{"compound": "L12 Ni3Pd", "system": "(100) facet, top layer 2 Ni, then NiPd", "method": "r²SCAN", "electron work function [eV]": 4.92}
{"compound": "MnIr5Al4", "space_group": "P4/mmm", "system": "(110) surface, ending in MnIr5Al4 over MnIr5Al4", "method": "r²SCAN", "electron work function [eV]": 5.04}
{"compound": "ZnVSF5", "space_group": "P-1", "system": "(010) surface, ending in half a plane of V over 3 F", "method": "r²SCAN", "electron work function [eV]": 6.59}
{"compound": "Zr3Cu4Ge2", "space_group": "P-62m", "system": "(0001) facet, top layer Zr3Cu, then Cu3Ge2", "method": "r²SCAN", "electron work function [eV]": 4.22}